Simulation summary

WMo2Te2O15 (space group P1) (no spin) was studied in DFT (r2SCAN), where its cell volume per atom equals 12 Å3/atom.

Within r2SCAN+D4, WOBr<sub>2</sub>Cl<sub>2</sub> (space group C2/m, No. 12) is found to have a cell volume per atom of 25 Å3/atom.

Within r2SCAN+rVV10, K2TiO3 (space group Cmc21) is found to have a cell volume per atom of 19 Å3/atom.

V<sub>4</sub>CuAsN<sub>2</sub> (space group P-6m2, No. 187) was studied in DFT (PBE), where its cell volume per atom equals 12 Å3/atom.